Computed values

## Sb at the Σ3 (111)[1-10] symmetric tilt grain boundary of bcc Mo, one solute atom per 0.69 nm²
RPBE results
remark: the same calculation in r2SCAN missed its lab check
impurity segregation energy from substitutional solution in bulk molybdenum, energetically most favourable site (negative if bound): -1.09 eV